Calculated properties

crystal; system; method; remark; result
OH-terminated α-cristobalite SiO2(101) with 4.9 single Si-OH groups per nm²; "band of the bend of CH bonded to two C (mixed with the rock of CH3 bonded to O; the 2nd highest in wavenumber of 8 such; 2 modes per cell) at the reacting site after the step O-H* + SiPh(OMe)3 → O-SiPh(OMe)2* + MeOH, cell covering 1.6 square nanometres"; r²SCAN+rVV10; "not checked against measurements; the product may have lower forms"; infrared intensity (per cell, field normal to the surface) 1.4 km/mol
β-Si3N4(0001) with 6.0 NH2/nm² and 6.0 NH/nm²; band of the antisymmetric stretch of H bonded to two B (one mode per cell) at the reacting site after the step N-H* + B2H6 → N-B2H5* + H2, cell covering 1.5 square nanometres; PBEsol; "not checked against measurements; the product may have lower forms; rough, from few k-points"; infrared intensity (per cell, summed over both in-plane directions) 160 km/mol
bare Ru(0001); band of the umbrella of CH3 bonded to Ru and Si (2 modes per cell) at the reacting site before the step SiMe3* → SiMe2* + Me* (earlier: SiMe3(NMe2) dissociates at its bond to NMe2), 1.0 nm² cell; PBEsol; not checked against measurements; infrared intensity (per cell, field normal to the surface) 3.5 km/mol
clean Si(111)-2×2 with adatoms; band of the Si-H stretch of SiH3 bonded to Si (one mode per cell) at the reacting site after the step Si2H6(g) → Si2H5* + H* (at an adatom and the nearest rest atom (bare Si and bare Si)), 1.5 nm² cell; r²SCAN+rVV10; "not checked against measurements; the product may have lower forms"; infrared intensity (per cell, field normal to the surface) 19 km/mol
hydroxyl-covered (0001) face of alpha-Al2O3 with 15.3 bridged OH groups/nm²; "band of the bend of OH bonded to two Al and Hf (the higher in wavenumber of 2 such; 2 modes per cell) at the reacting site after the step O-H* + HfBr4 → O-HfBr3* + HBr, cell covering 1.4 square nanometres"; rev-vdW-DF2; "not checked against measurements; the product may have lower forms"; infrared intensity (per cell, field normal to the surface) 110 km/mol
2×1-reconstructed (100) face of germanium with each row consisting of identically oriented SH–Ge–Ge–H dimers; band of the S-H stretch of SH bonded to Ge (one mode per cell), cell covering 1.3 square nanometres; PBEsol; not checked against measurements; infrared intensity (per cell, field normal to the surface) 0.0 km/mol
bare Mo(110) surface; band of the symmetric C-H stretch of CH3 bonded to Al (one mode per cell) at the reacting site after the step AlMe2(OiPr) → AlMe(OiPr)* + Me*, cell covering 1.1 square nanometres; rev-vdW-DF2; "not checked against measurements; the product may have lower forms"; infrared intensity (per cell, field normal to the surface) 7.7 km/mol
amorphous InGaZnO4 with 6.9 OH/nm²; "band of the Si-O stretch of O bonded to Ga and Si (one mode per cell) at the reacting site before the step O-Si(SiCl3)Cl2* + H2O → O-Si(SiCl3)Cl(OH)* + HCl (earlier: Si2Cl6 binds at O-H and loses Cl as HCl; SiCl3 = trichlorosilyl), cell covering 1.2 square nanometres"; PBEsol; "not checked against measurements; one small patch, and a learned potential made the glass"; infrared intensity (per cell, field normal to the surface) 71 km/mol
bare Rh(111); band of the up-and-down vibration of H bonded to three Rh (one mode per cell) at the reacting site before the step OMe* + H* → MeOH (earlier: MeOH dissociates at a bond to H), 1.0 nm² cell; PBEsol; not checked against measurements; infrared intensity (per cell, field normal to the surface) 0.2 km/mol
H-terminated Si0.5Ge0.5(100)-(2×1) (one H per dimer atom); band of the bend of GeH bonded to three Si (2 modes per cell) at the reacting site after the step Si-H* + Hf(NEtMe)4 → Si-Hf(NEtMe)3* + HNEtMe, cell covering 1.2 square nanometres; rev-vdW-DF2; "not checked against measurements; one random arrangement of the alloy; the product may have lower forms"; infrared intensity (per cell, field normal to the surface) 0.5 km/mol
hydroxylated m-HfO2(-111) surface (OH coverage: 2.3 nm⁻² terminal, 2.3 nm⁻² bridging); band of the symmetric C-H stretch of CH3 bonded to C (one mode per cell) at the reacting site after the step O-H* + Ru(EtCp)(dmpd) → O-Ru(EtCp)* + Hdmpd (dmpd = 2,4-dimethylpentadienyl), cell covering 1.3 square nanometres; rev-vdW-DF2; "not checked against measurements; the product may have lower forms"; infrared intensity (per cell, field normal to the surface) 0.1 km/mol